First-principles data

| Compound | Symmetry | System | Method | Remark | Effective mass of electrons [mₑ] | experimental value |
|---|---|---|---|---|---|---|
| WMoO6 | - | sheet, -2% biaxial strain in its plane | r²SCAN | - | 0.41 | - |
| rhombohedral CdPbSSe | R3m, rhombohedral | - | revTPSS | - | 0.22 | - |
| Mg3Al2N4 | C2/c | - | GGA-PBE | - | 0.26 | - |
| wurtzite ClCu | - | +1.6% uniaxial strain along [1-100], other dimensions held | GGA-PBE | - | 0.22 | unstrained ClCu (phase not stated): electron mass 0.43 m_e (derived from exciton-electron collision model and exciton reduced mass 0.39, H-band luminescence shift) |
| tetragonal Br₂CdHgI₂ | P4̄m2, tetragonal | - | PBE+D3(BJ) | - | 0.26 | - |
| wurtzite SeZn | P6₃mc, hexagonal | +1.5% biaxial strain in the (0001) plane | MS2 | - | 0.12 | unstrained SeZn (phase not stated): electron mass 0.17 m_e (300 K, zincblende and wurtzite not distinguished) |
| cubic Li₅OP | F4̄3m, cubic | - | GGA-PBE | - | 0.13 | - |
| orthorhombic BaO₆PbSnTi | Aem2, orthorhombic | - | GGA-PBE | doubtful | 2.44 | - |